First-principles data

Q: What does r2SCAN give for hexagonal Zr5Sn3S (zirconium tin sulfide) in #193?
A: The stiffness coefficient c11 is 236 GPa, the stiffness coefficient c12 is 82.1 GPa, the stiffness coefficient c13 is 62.6 GPa, the stiffness coefficient c33 is 209 GPa and the stiffness coefficient c44 is 71.9 GPa.